PBE+D3(BJ) predicts that a 2D form of Sb4SSeTe4 in C2/m (1-layer) has a valence band maximum below the vacuum level of 4.89 eV.
PBE+D3(BJ) gives a 2D form of V2TaAsS6 in Cm (1-layer) (remark: doubtful) a valence band maximum below the vacuum level of 3.80 eV.
optB86b-vdW predicts that a sheet of BP in P-6m2 (3 layers) has a valence band maximum below the vacuum level of 5.23 eV.
PBEsol predicts that the (100) surface of BaTe3 in P-421m (11.9 Å film) has a valence band maximum below the vacuum level of 4.95 eV.